Simulation summary

Zn2MgS2Se [P3m1, trigonal]; PBEsol; mean electron effective mass: 0.15 electron masses
Zr2HfSi3C6 [P31m, trigonal], lattice fixed to that of HfTi2Si3C6; SCAN (remark: doubtful); mean electron effective mass: 0.25 electron masses